Computed values

Na2Cu(CO3)(SO4) (P21/m) by r²SCAN -> formation energy from the elements -1.60 eV atom⁻¹
La4NiPt3 (Pmm2) by r²SCAN -> real relative permittivity (n² − k²) at 633 nm 1.3, ε″(633 nm) 15
MgV4O10 (P-1) by r2SCAN+U -> bulk elastic modulus 72 GPa
LiBaGdS3 (Cmcm) by HSE -> calculated bandgap 2.77 eV
CoGeON (P4/mmm) by r²SCAN -> largest on-site spin moment (sphere-integrated) 2.29 Bohr magnetons
Pd4GaBi (Pmna) by r²SCAN -> Pd 4d electron count per atom (filled states) 9.4, barycentre of the filled part of the Pd 4d band referenced to the Fermi energy -2.83 eV, Ga 4s electron count per atom (filled states) 1.2, barycentre of the filled part of the Ga 4s band referenced to the Fermi energy -6.86 eV, Ga 4p electron count per atom (filled states) 1.9, barycentre of the filled part of the Ga 4p band referenced to the Fermi energy -3.62 eV
NaSnBrCl2 (P2_1/m) by r2SCAN+rVV10 shifted to the HSE06 gap -> RI (long-wavelength limit) 2.05, electronic part of the relative permittivity (ε_el) 4.18, RI at 589 nm 2.14, double refraction at long wavelengths 0.091, birefringence Δn at 589 nm 0.111, Abbe number 14
C32H30CoN2O10 (P-1) by r2SCAN+rVV10 -> average volume per atom 9.4 Å³/atom
ZrNiAl5 (P4/mmm) by r²SCAN (remark: metallic, and in good metals electrons carry most of the heat) -> B/G ratio 1.59, longitudinal sound velocity 7.17 km s⁻¹, transverse speed of sound 4.19 km s⁻¹, average speed of sound 4.65 km s⁻¹, θ_D 548 K, κ_ph,min 1.4 W/m·K
LiGaSiO4 (Pna2_1) by r²SCAN -> m*_DOS (electrons) 0.48 m₀, conduction band effective density of states N_c at 300 K 8.5e+18 cm⁻³, energy separation to the next conduction band 1.49 eV, hole effective mass 15 m₀, m*_DOS,h 21 m₀, 300 K effective density of valence-band states N_V 2.5e+21 cm⁻³
PbSnVCl6 (P-31c) by r2SCAN+U+rVV10 -> spin splitting between the valence band edges 0.95 eV, conduction band edge splitting ΔE_c between spin channels 0.05 eV
IrPdIn2 (P4/mmm) by r²SCAN -> ω_p 6.05 eV, v_F,rms 10.6 ×10⁵ m/s, ρλ 14.5 ×10⁻¹⁶ Ω m², ħω_p,min 5.44 eV, largest principal plasma frequency 7.11 eV, figure of merit ρλ along the optimal transport axis 11.4 ×10⁻¹⁶ Ω m²
CsGaSn2F8 (P-1) by r²SCAN -> Cs 5p electron count per atom (filled states) 5.9, normalized first moment of the occupied Cs 5p projected density of states about the VBM -6.63 eV, Ga 4s electron count per atom (filled states) 0.4, normalized first moment of the occupied Ga 4s projected density of states about the VBM -7.63 eV, Ga 4p electron count per atom (filled states) 0.6, normalized first moment of the occupied Ga 4p projected density of states about the VBM -5.44 eV
Li2CeMnS4 (Imma) by r²SCAN -> minimum Li–S interatomic distance 2.60 Å, minimum Mn–S interatomic distance 2.61 Å, minimum Ce–S interatomic distance 2.67 Å
PdSnTe (Pca2_1) by r²SCAN -> main component V_zz of the EFG tensor at Te -5.81 ×10²¹ V/m², (V_xx − V_yy)/V_zz at the Te site 0.08
Sr2Pt7ZnP3 (I-4m2) by r²SCAN -> ε_2 at 3 eV excluding the intraband (Drude) term 12, ε_2 at 5 eV excluding the intraband (Drude) term 6.7
SrGaSn2 (C2/c) by r²SCAN -> ω_p 3.45 eV, v_F,rms 5.36 ×10⁵ m/s, ρλ 23.6 ×10⁻¹⁶ Ω m², ħω_p,min 3.08 eV, largest principal plasma frequency 3.90 eV, figure of merit ρλ along the optimal transport axis 18.8 ×10⁻¹⁶ Ω m²
Tl2Cr2O7 (P-1) by r²SCAN -> C24 -1.0 GPa, C25 3.1 GPa, C26 4.1 GPa, C34 -1.5 GPa, C35 3.5 GPa, C36 5.4 GPa
zirconium diarsenide (ZrAs2) (Pnma) by r²SCAN -> Zr 4d electron count per atom (filled states) 3.0, barycentre of the filled part of the Zr 4d band referenced to the Fermi energy -3.24 eV, As 4s electron count per atom (filled states) 1.6, barycentre of the filled part of the As 4s band referenced to the Fermi energy -11.39 eV, As 4p electron count per atom (filled states) 3.5, barycentre of the filled part of the As 4p band referenced to the Fermi energy -3.72 eV
Cu2ZrSi (Cmcm) by r²SCAN -> color coordinate L* 77, color coordinate a* 0.00, b* coordinate in CIELAB colour space 3, CIELAB chroma C* 3
Sr5Ir6O18 (Im-3) by r²SCAN -> color coordinate L* 48, color coordinate a* -6, b* coordinate in CIELAB colour space -11, CIELAB chroma C* 13
Ag2Au7Al2 (Imm2) by r²SCAN -> mean Ag Bader volume 16.3 Å³, mean Au Bader volume 20.6 Å³, mean Al Bader volume 6.8 Å³
FeCr2TiO6 (P1) by r2SCAN+U -> C24 6.0 GPa, C25 -0.7 GPa, C26 -0.5 GPa, C34 -0.1 GPa, C35 -0.8 GPa, C36 -2.1 GPa
Ti3O(PO4)3 (P21/m) by r2SCAN+U -> largest on-site spin moment (sphere-integrated) 0.68 Bohr magnetons, mean spin-splitting energy over the uppermost 1 eV of the occupied bands 0.001 eV, average spin splitting within 1 eV above the conduction band minimum 0.002 eV, total energy of the lowest non-AM ordering minus that of the lowest AM ordering 0.0 meV per magnetic atom